[HISS] sapphire (alumina), Al vacancy (V_Al), net spin moment: 1 μB for charge -2, 0 μB for charge -3 (remark: such values missed their lab check): lattice relaxation energy in charge state -2, starting from the relaxed structure of charge state -3 = 1.56 eV, Huang–Rhys factor S for relaxation in charge state -2 from the geometry of charge state -3 = 22, effective phonon energy at charge -2, -2/-3 configuration coordinate = 62 meV, lattice relaxation energy in charge state -3, starting from the relaxed structure of charge state -2 = 1.71 eV, Huang–Rhys factor S for relaxation in charge state -3 from the geometry of charge state -2 = 23, effective phonon energy at charge -3, -2/-3 configuration coordinate = 68 meV
[r²SCAN] amorphous indium gallium zinc oxide with an atomic ratio of In:Ga:Zn = 5:1:6, O atom (neighbours In at 2.12 Å (which has 4 O), In at 2.19 Å (5 O), In at 2.26 Å (4 O), In at 2.46 Å (5 O); 2.33 Å from the defect) at an O vacancy (charge 0; the missing O was bonded to 4 In; nearest metals In at 1.5 Å, In at 2.1 Å, In at 2.2 Å, In at 2.6 Å and Zn at 3.7 Å) (remark: such values missed their lab check; a learned potential made the glass): ¹⁷O C_Q = 3.16 MHz, ηQ = 0.21
[r²SCAN] added Mo atom in a-SiCN:H (H content 39 at.%), defect charge +1, ensemble average over cells (remark: the glass is a bond-switching model; an electronic state is unsure; a saddle is unconfirmed): Bader charge of molybdenum (Mo) at the saddle point of the diffusion hop = 0.83 e, total spin moment at the transition state (TS) of the hop = 2.5 μB, NN distance of Mo (migration transition state, TS) = 1.80 Å, strain energy of the glass at the transition state of migration = 3.82 eV
[DFT-LDA] anatase-phase TiO2, (100) film at +3% biaxial strain, space group Imma, the ideal anatase cell's axes, single domain at 0 K and fixed strain (remark: the same calculation in r2SCAN+rVV10 missed its lab check): relative permittivity normal to the film between −1 and +1 MV/cm = 41.4, field-induced polarization perpendicular to the film at 1 MV/cm = 3.58 μC/cm2, energy-storage density W at 1 MV/cm normal to the film = 1.80 J/cm³
[PBEsol on r²SCAN+rVV10 geometries] a shorted capacitor of polar (Pca21) HfO2 (001) between N-ended TaN(111) electrodes, 8 cation planes thick, rock-salt TaN strained to fit the film, abrupt single-domain model, polarization counted from cubic fluorite (remark: not checked against measurements; an electrode reconstructed): normal component of the electric field within the film (negative if directed against the polarisation) = 8.1 MV/cm
[ωB97M-V/SMD//B3LYP-D4 with no outer waters] [SiF3(OH)2]⁻ dissolved in water, trigonal-bipyramidal geometry, singlet state: partial charge on Si from IAO population analysis = 2.00 e, mean IAO partial charge on the F ligands = -0.65 e, average intrinsic atomic orbital (IAO) charge per OH ligand = -0.53 e, IAO charge on the most positive H = 0.406 e
[transition-state theory on r²SCAN+rVV10] H/Si(001)-(2×1), H-covered everywhere but the reaction site, reaction Ge2H6(g) → GeH3* + GeH3* (dissociative adsorption; GeH3 goes to the Si atom and GeH3 to the C atom) at the two atoms of one dimer (bare Si and bare C), surface supercell of 2.36 nm² (remark: this method missed its lab check on barriers): common logarithm of the barrier-crossing frequency per free site, in s⁻¹, from the gas at 1 Torr and 400 °C = 0.1, common logarithm of the barrier-crossing frequency per free site, in s⁻¹, from the gas at 1 Torr and 600 °C = 0.5, common logarithm of the barrier-crossing frequency per free site, in s⁻¹, from the gas at 1 Torr and 800 °C = 0.8, common logarithm of the barrier-crossing frequency per free site, in s⁻¹, from the gas at 1 Torr and 1000 °C = 1.1, log10 k_ads→TS (k in s⁻¹) at 400 °C = 8.3, log10 k_ads→TS (k in s⁻¹) at 600 °C = 9.2
[HSE] wurtzite Al0.75Sc0.25N with Lu on 4.17% of the cation sites, stress-free, one quasi-random Al34Sc12Lu2N48 cell: c-axis longitudinal speed of sound under open-circuit conditions = 8.71 km s⁻¹
[GGA-PBEsol] fcc Ir (space group Fm-3m), Ru migration by the vacancy mechanism, path: the lowest for long-range travel, on Ir's site, paired with a vacancy of Ir (remark: a rival form or path lies close; this method missed its lab check): volume of migration, defined as +∂Em/∂p = 3.3 Å^3, biaxial strain sensitivity of the activation energy for migration, (111) plane, tension positive, signed minimum over orientations = -142 meV/%, rate of change of the diffusion barrier with equibiaxial tensile strain in the (111) plane, highest value over orientations = -99 meV/%, minimum strain derivative of the migration barrier over orientations, uniaxial stress along [100] (tensile strain positive) = -172 meV/%, largest (most positive) strain coefficient of the migration energy among orientations, under uniaxial tension along [100] = 33 meV/%
[ωB97M-V//ωB97X-D3(BJ)] the gas-phase dissociative ionization e⁻ + NiOI → NiI + O⁺ + 2 e⁻ (remark: not checked against measurements; the double hybrid and the other functionals disagree): thermochemical threshold at 0 K = 16.75 eV
[r²SCAN+rVV10] polar orthorhombic (Pca21) HfO2 with Y on 6.25% of the cation sites and compensating vacancies on 1.56% of the O sites, (111) film at +3% biaxial strain, one quasi-random Hf30Y2O63 cell: V per cation = 34.61 Å^3, average polar anion displacement relative to the fluorite structure = 0.223 Å, mean biaxial stress (tension positive) = 8.5 GPa
[ωB97M(2)//PBE0-D3(BJ)] gas-phase reaction In(OtBu) → In + OtBu (remark: not checked against measurements; spin-orbit coupling is treated only roughly): DH_298 (bond dissociation enthalpy) = 347.6 kJ/mol
[r²SCAN-D4//ωB97X-D3(BJ)] gas-phase dissociation ZnEt(NEtMe) → ZnEt + NEtMe (remark: not checked against measurements): ΔE_diss(0 K) = 2.75 eV
[optB88-vdW on rev-vdW-DF2 geometries] bare Cu(100) substrate, ordered monolayer of the sulfonic acid C12H26O3S (R-SO3H → RSO3* + ½ H2, R = dodecyl), grafting density 3.94 molecules/nm², 1 per simulation cell (remark: not checked against measurements): reaction energy per molecule relative to the uncoated surface and gas-phase molecules (negative = favorable) = -2.77 eV
[RPBE on rescaled r²SCAN geometries] molybdenum disilicide (MoSi2) (space group I4/mmm), brittle cleavage parallel to the (001) crystallographic plane, C11b-type structure, split across a 1.33 Å interlayer gap, exposing silicon on each face (remark: not checked against measurements): work of cleavage into two relaxed (1×1) surfaces = 4.34 J/m², rigid decohesion energy (sum over both surfaces, no relaxation) = 4.42 J/m², maximum traction under rigid separation (estimated at the r2SCAN peak-traction opening) = 32.4 GPa
[DD-RSH-CAM] boron nitride (space group F-43m), Cu at the B position: Cu–N nearest-neighbour bond length for charge +1 = 1.78 Å, Δr(Cu) from the lattice site, q = +1 = 0.02 Å, Cu–N nearest-neighbour bond length for charge 0 = 1.77 Å, Δr(Cu) from the lattice site, q = 0 = 0.08 Å, Cu–N nearest-neighbour bond length for charge -1 = 1.80 Å, Δr(Cu) from the lattice site, q = -1 = 0.01 Å
[optB88-vdW//rev-vdW-DF2] BBB adsorbed on Si-terminated C54-TiSi2(111) (remark: the same calculation in rev-vdW-DF2 missed its lab check; the surface itself rearranges): formation energy with BH3(g) and H2(g) as reference states = -1.82 eV
[RPBE//rev-vdW-DF2] reaction MoCp(CO)(NO)* → MoCp(CO)* + NO* on Mo(110) (remark: this method puts whole depositions too far uphill; close to its periodic image, so may depend on the cell's size): reaction energy relative to isolated adsorbed species, without coadsorbate interactions = 0.91 eV
[scalar-relativistic r²SCAN] an isolated pair of neutral Nb and Re atoms, lowest electronic state found: E(HOMO) at a distance of 1.4 Å = -3.69 eV, E(HOMO) at a distance of 1.5 Å = -3.87 eV, E(HOMO) at a distance of 1.6 Å = -4.10 eV, E(HOMO) at a distance of 1.8 Å = -4.65 eV, E(HOMO) at a distance of 2 Å = -3.97 eV
[r²SCAN+rVV10] amorphous SiO2, reaction Si-O + HF → Si-F + H-O of one molecule with one Si-O bond, at one 1.63 Å bond picked for a low transition state, with the attacked Si bonded to 4 O, and the leaving O to 2 Si at an angle of 125° to the bond, at the transition state (remark: a learned potential made the glass): imaginary frequency ωi of the unstable mode in an otherwise rigid glass = 514 cm⁻¹, r(Si_attacked–O_leaving) = 1.78 Å, internuclear distance r between the attacked silicon and the fluorine of the attacking molecule = 1.94 Å, distance between the F of the molecule and the transferred H = 1.18 Å, distance d(O–H) between the leaving and transferred atoms = 1.19 Å
[r²SCAN+rVV10] hydrogenated a-SiC containing 42 atom % H (Si40C44H60 supercell), reaction Si-CH3 + NH3 → Si-NH2 + CH4 of one molecule with one Si-CH3 bond, single typical site, bond length 1.89 Å, first shell of target Si: 4 C, of leaving C: 3 H and 1 Si, angles to the bond at C: 111°, 111°, 112° (remark: barely checked against measurements; the glass is a bond-switching model; probably about 0.2 eV too low, to judge by coupled cluster on molecules): relative TS energy ΔETS (w.r.t. the gas-phase reactant and guest-free glass) = 2.86 eV, activation energy relative to the molecule's lowest-energy state next to the bond = 2.44 eV
[r²SCAN + Boltzmann transport] θ-CuGa2 (space group P4/mmm) (remark: this method missed its lab check): electron-phonon resistivity at 295 K along [100] = 6.40 micro-ohm cm, electron-phonon resistivity at 295 K along [001] = 9.32 micro-ohm cm, phonon-limited electrical resistivity at 295 K, averaged over directions = 7.15 micro-ohm cm
[r²SCAN+rVV10] the 180° domain wall on (31-40) in wurtzite MgS, an IDB* with a kink every 3½ cells, whose step moves those kinks, at -3% biaxial strain across the polar axis (remark: not checked against measurements; small changes of the gap are unreliable): calculated VBM–CBM gap (of a single domain, on the supercell's k-mesh) = 4.21 eV, calculated VBM–CBM gap (with the walls, on the supercell's k-mesh) = 4.26 eV, VBM energy measured from the VBM of a single domain = -0.02 eV, conduction band edge relative to a single domain's = 0.03 eV
[r²SCAN] the Σ7 (111) twist grain boundary in fluorite NiSi2 (remark: not checked against measurements): work of separation per unit area = 1.47 J/m²